Computed values

Within DFT-r2SCAN, YbNaP2S6 [No. 2] is found to have a volume-normalized absorption cross section of a small nanosphere in water (400–700 nm) of 0.44 μm²/μm³ and a volume-normalized absorption cross section of a small nanosphere in water (700–1350 nm) of 2.0 μm²/μm³.
Within DFT-r2SCAN, LaMgGeSi [I41/amd] is found to have a volume-normalized absorption cross section of a small nanosphere in water (400–700 nm) of 13 μm²/μm³ and a volume-normalized absorption cross section of a small nanosphere in water (700–1350 nm) of 5.9 μm²/μm³.
Within DFT-r2SCAN, SrSi (strontium silicide) [No. 62] is found to have a volume-normalized absorption cross section of a small nanosphere in water (400–700 nm) of 11 μm²/μm³ and a volume-normalized absorption cross section of a small nanosphere in water (700–1350 nm) of 5.1 μm²/μm³.
Within DFT-r2SCAN, YSc3Hf2N6 (yttrium scandium hafnium nitride) [No. 12] is found to have a volume-normalized absorption cross section of a small nanosphere in water (400–700 nm) of 16 μm²/μm³ and a volume-normalized absorption cross section of a small nanosphere in water (700–1350 nm) of 29 μm²/μm³.
TiNbGaAl [Pmmm] was studied in DFT-r2SCAN, where its volume-normalized absorption cross section of a small nanosphere in water (400–700 nm) equals 16 μm²/μm³ and its volume-normalized absorption cross section of a small nanosphere in water (700–1350 nm) equals 5.6 μm²/μm³.
Within DFT-r2SCAN, intermetallic YMgRhIr [No. 216] is found to have a volume-normalized absorption cross section of a small nanosphere in water (400–700 nm) of 25 μm²/μm³ and a volume-normalized absorption cross section of a small nanosphere in water (700–1350 nm) of 5.0 μm²/μm³.
Within DFT-r2SCAN, La3Au7Si4 (lanthanum gold silicide) [No. 12] is found to have a volume-normalized absorption cross section of a small nanosphere in water (400–700 nm) of 16 μm²/μm³ and a volume-normalized absorption cross section of a small nanosphere in water (700–1350 nm) of 4.8 μm²/μm³.
Within r²SCAN+rVV10, Ba3Pd2P3 [Cmcm] is found to have a volume-normalized absorption cross section of a small nanosphere in water (400–700 nm) of 13 μm²/μm³ and a volume-normalized absorption cross section of a small nanosphere in water (700–1350 nm) of 5.9 μm²/μm³.
intermetallic Fe2RhCu [No. 139] was studied in DFT-r2SCAN, where its volume-normalized absorption cross section of a small nanosphere in water (400–700 nm) equals 14 μm²/μm³ and its volume-normalized absorption cross section of a small nanosphere in water (700–1350 nm) equals 4.6 μm²/μm³.
intermetallic La3RhGa [No. 12] was studied in DFT-r2SCAN, where its volume-normalized absorption cross section of a small nanosphere in water (400–700 nm) equals 16 μm²/μm³ and its volume-normalized absorption cross section of a small nanosphere in water (700–1350 nm) equals 5.1 μm²/μm³.
intermetallic TiNi9In2 [No. 123] was studied in DFT-r2SCAN, where its volume-normalized absorption cross section of a small nanosphere in water (400–700 nm) equals 15 μm²/μm³ and its volume-normalized absorption cross section of a small nanosphere in water (700–1350 nm) equals 2.6 μm²/μm³.
intermetallic Zr2Pd3In [No. 164] was studied in DFT-r2SCAN, where its volume-normalized absorption cross section of a small nanosphere in water (400–700 nm) equals 17 μm²/μm³ and its volume-normalized absorption cross section of a small nanosphere in water (700–1350 nm) equals 7.2 μm²/μm³.
intermetallic Mg2Cu [No. 140] was studied in DFT-r2SCAN, where its volume-normalized absorption cross section of a small nanosphere in water (400–700 nm) equals 12 μm²/μm³ and its volume-normalized absorption cross section of a small nanosphere in water (700–1350 nm) equals 1.5 μm²/μm³.
LaAl4 [Imma] was studied in DFT-r2SCAN, where its volume-normalized absorption cross section of a small nanosphere in water (400–700 nm) equals 9.6 μm²/μm³ and its volume-normalized absorption cross section of a small nanosphere in water (700–1350 nm) equals 3.0 μm²/μm³.
Within DFT-r2SCAN, intermetallic Mg2Ni3In3 [No. 193] is found to have a volume-normalized absorption cross section of a small nanosphere in water (400–700 nm) of 14 μm²/μm³ and a volume-normalized absorption cross section of a small nanosphere in water (700–1350 nm) of 3.7 μm²/μm³.
La4IrIn2 [C2/m] was studied in DFT-r2SCAN, where its volume-normalized absorption cross section of a small nanosphere in water (400–700 nm) equals 21 μm²/μm³ and its volume-normalized absorption cross section of a small nanosphere in water (700–1350 nm) equals 6.3 μm²/μm³.
SrPd6As2 (strontium palladium arsenide) [No. 123] was studied in DFT-r2SCAN, where its volume-normalized absorption cross section of a small nanosphere in water (400–700 nm) equals 22 μm²/μm³ and its volume-normalized absorption cross section of a small nanosphere in water (700–1350 nm) equals 5.7 μm²/μm³.
intermetallic Ho2Ni2Al [No. 71] was studied in DFT-r2SCAN, where its volume-normalized absorption cross section of a small nanosphere in water (400–700 nm) equals 19 μm²/μm³ and its volume-normalized absorption cross section of a small nanosphere in water (700–1350 nm) equals 5.4 μm²/μm³.
intermetallic Ca2Au9Bi [No. 166] was studied in DFT-r2SCAN, where its volume-normalized absorption cross section of a small nanosphere in water (400–700 nm) equals 20 μm²/μm³ and its volume-normalized absorption cross section of a small nanosphere in water (700–1350 nm) equals 3.9 μm²/μm³.
Within DFT-r2SCAN, Zr2PtAl3 [R-3m] is found to have a volume-normalized absorption cross section of a small nanosphere in water (400–700 nm) of 17 μm²/μm³ and a volume-normalized absorption cross section of a small nanosphere in water (700–1350 nm) of 4.9 μm²/μm³.
Within DFT-r2SCAN, BaIrAl2 [Cmcm] is found to have a volume-normalized absorption cross section of a small nanosphere in water (400–700 nm) of 27 μm²/μm³ and a volume-normalized absorption cross section of a small nanosphere in water (700–1350 nm) of 6.6 μm²/μm³.
InTe2Se [P21/m] was studied in r²SCAN+rVV10, where its volume-normalized absorption cross section of a small nanosphere in water (400–700 nm) equals 29 μm²/μm³ and its volume-normalized absorption cross section of a small nanosphere in water (700–1350 nm) equals 2.6 μm²/μm³.
Within DFT-r2SCAN, intermetallic Y2AuGa7 [No. 99] is found to have a volume-normalized absorption cross section of a small nanosphere in water (400–700 nm) of 11 μm²/μm³ and a volume-normalized absorption cross section of a small nanosphere in water (700–1350 nm) of 3.3 μm²/μm³.
Within DFT-r2SCAN, intermetallic Mg5Pd4In [No. 123] is found to have a volume-normalized absorption cross section of a small nanosphere in water (400–700 nm) of 20 μm²/μm³ and a volume-normalized absorption cross section of a small nanosphere in water (700–1350 nm) of 2.8 μm²/μm³.